GGA-PBEsol gives VTiZrN3 (P3m1) (-0.8% uniaxial strain along [1-100]) a volume per atom of 10 Å³/atom.

WC predicts that Ti5Zr (P-6m2) (at 10 GPa) has a theoretical E_gap of 0.0 eV.